monoclinic HgZrS₂ in #12 was studied in HSE06+D3, where its magnetization M equals 0.0 μB per atom.